1. yttrium copper fluoride (YCuF6) (No. 166): SevenNet-0 (machine-learned potential) energy of formation -2.52 eV per atom